Crystal	System	Functional	Remark	Theoretical energy band gap (counting any defect levels) [eV]
Ga-substituted Pbca Hf0.5Zr0.5O2 (antipolar orthorhombic), Ga/(all cations) = 6.25%, compensating O vacancy site fraction = 1.56%	in-plane cell vectors of the polar phase's (001) plane scaled by -3% biaxial strain, own orientation of lowest energy, one special quasi-random Hf15Zr15Ga2O63 cell	HSE06 on r2SCAN+rVV10 geometries	not checked against measurements	5.19